Simulation summary

compound & space group & system & method & electron affinity (EA) [eV] \\
\hline
InTeS & P21/c & (010) surface, 10.4 Å film & r2SCAN & 4.53 \\
perovskite BiRhO3 (001) & - & 8.0-Å-thick slab & HSE06 & 3.34 \\
CsBr & P63/mmc & (11-20) surface, 12.4 Å film & WC & 1.30 \\
CaCu2S2 (11-20) & #164 & 11.5-Å-thick slab & PBEsol & 2.76 \\
LiTlZnSe2 & C2/m & (010) surface, 6.2 Å film & HSE12+SOC & 2.94 \\
SrYAgSSe2 (110) & #63 & 7.8-Å-thick slab & r2SCAN+rVV10 & 3.12 \\
Cs2NaTiBr6 & - & (110) thin film, thickness of about 8 Å, with substitution of the outermost Br by Cl & HSE06 & 2.93 \\
BiIn2Sb3Te9 & #8 & isolated sheet, thickness of 2 layers & r2SCAN+D3(BJ) & 4.84 \\
K4CdBi2 (11-20) & #166 & 6.1-Å-thick slab & r2SCAN & 1.81 \\
KCuTe (11-20) & #194 & 8.8-Å-thick slab & PBEsol & 2.45 \\
strontium selenite (SrSeO3) & #11 & (001) face, 18.7-Å-thick slab & HSE06 & 1.25 \\
AlB2As3 (100) & #119 & 3.5-Å-thick slab & LDA & 4.23 \\